Computed values

crystal, symmetry, case, functional, remark, result
barium copper aluminum silicide (BaCuAlSi2), I-4m2, -, r²SCAN-L, doubtful: it includes the strain energy of another functional's geometry, formation energy -0.30 eV/atom
Sr2Ir intermetallic, -, "slab cut parallel to the (110) plane, ~8 Å thick", PBEsol+SOC, -, density of states within about 0.2 eV of the Fermi level 0.891 states/eV per atom
Fe2CoPd3 intermetallic, P4/mmm, "(110) surface plane, d_slab = 3.7 Å", HSE06 hybrid DFT, "doubtful: the cells may be in different spin or electronic states, so their differences needn't come from the stated change", work function 4.63 eV
AlAsSSi, P3m1, -, r²SCAN+D3(BJ), -, mean electron effective mass 0.53 m_e